DFT results

With MVS, we obtain for NbReS4 [P-1] an electronic density of states near the Fermi level (within about 0.4 eV) of 0.276 states/eV per atom.